Simulation summary

binary-encounter-Bethe (BEB) theory on Hartree-Fock orbitals with an ωB97M-V threshold predicts that gaseous OMCTS (name: octamethylcyclotetrasiloxane) (remark: not checked against measurements) has a position of the maximum in the electron ionisation cross-section of 78 eV.

r2SCAN+rVV10 predicts that the reaction Ga(CH3)3(g) → Ga(CH3)2* + CH3* (dissociative adsorption) at two top atoms that surface each other across a trough (bare Si and bare Si) on H/Si(110) surface, H-covered everywhere but the reaction site (1.25 nm² supercell) has a new Ga-Si bond length in the product of 2.42 Å and a new C-Si bond length in the product of 1.90 Å.

r2SCAN+rVV10 with PBEsol's Born charges and ε∞ predicts that TiO2 anatase (single-domain (101) film, 0% epitaxial strain, I41/amd phase, parent anatase axes, T = 0 K, fixed strain) (remark: this method missed its lab check) has an out-of-plane εr between E = −1 and +1 MV/cm of 53.4, a P(1 MV/cm) − P(0) along the film normal of 4.64 μC/cm2 and an ESD (1 MV/cm, field normal to film) of 2.31 J/cm³.

r2SCAN+rVV10//rev-vdW-DF2 predicts that AlF2* dissociation to AlF* + F* at the (111) surface of rhodium (remark: the same calculation in rev-vdW-DF2 missed its lab check; the slab's lower magnetic state isn't used) has a forward activation barrier from the adsorbed reactant of 1.25 eV.

CCSD(T)//ωB97X-D3(BJ) gives the gas-phase ion-pair formation e⁻ + IrO → Ir⁺ + O⁻ + e⁻ (remark: not checked against measurements; some of this molecule's thresholds have a large triples correction; a ground state's spin is unsure) a thermochemical onset at 0 K of 11.91 eV.

ωB97M-V/C-PCM//B3LYP-D4 gives the aqueous cleavage of the Si-Cl bond of SiH2(SiH3)-Cl (a cluster model of silicon after a halogen's etch) by water (3 further explicit waters, in pure water, associative path) (remark: this method missed its lab check; the change with temperature is unreliable; rough, as its top isn't a saddle) a log10(k_Eyring/s⁻¹) per bond at 80 °C in pure water of 8.1 and a log10(k_Eyring/s⁻¹) per bond at 160 °C in pure water of 7.6.

r2SCAN+rVV10 predicts that an anatase TiO2 supercell of 16 formula units with 1 Ti replaced by Al and 1 Li added interstitially (relaxed to zero stress, lowest-energy configuration sampled, SG C2, axes as in ideal anatase, a ≤ b) (remark: not checked against measurements; includes local shifts around the defects) has an average a-axis polar displacement of titanium atoms of 0.005 Å, an average polar displacement of Ti along b of 0.005 Å, a mean Ti polar displacement along the c axis of 0.000 Å and a formal-charge ionic polarization of 0.9 μC/cm2.

r2SCAN with HSE06 band edges + a hydrogenic model with r2SCAN's band mass predicts that Li_i in 3C-SiC [F-43m] (remark: a lower state may be missing) has an ε(+/0) − Ev of 2.19 eV and an Ec − ε(+/0) of 0.04 eV.

r²SCAN gives Se substituting for Te at the (111) coherent twin boundary in zinc telluride (ZnTe) [F-43m] (rotation twin, q = 0) (remark: not checked against measurements) an E_seg at the site nearest the fault plane, negative for binding of 0.007 eV, a segregation energy at the lowest-energy site near the fault (negative = bound) of 0.001 eV and a change in fault energy per 1% of sites, estimated for a dilute random solid solution of 0.0 mJ/m².

optB88-vdW//rev-vdW-DF2 predicts that CH3CH adsorbed on Ni(111) (remark: the same calculation in rev-vdW-DF2 missed its lab check) has a formation energy with CH4(g) and H2(g) as reference states of 1.39 eV.

ωB97X-D3(BJ) predicts that gaseous MoClBr4 (name: tetrabromochloromolybdenum) has a Mo–Cl interatomic distance of 2.165 Å, a center–ligand internuclear distance R(Mo–Br) of 2.406 Å, a smallest bromine–molybdenum–bromine angle of 85 degrees, a max. bond angle Br-Mo-Br of 147 degrees, a smallest Br–Mo–Cl valence angle of 107 degrees and a largest bromine–molybdenum–chlorine bond angle of 108 degrees.

RPBE//rev-vdW-DF2 predicts that CH3F* dissociation to CH3* + F* at the (110) surface of molybdenum (remark: not checked against measurements) has a surface reaction energy ΔE, each adsorbate in its own cell of -1.89 eV.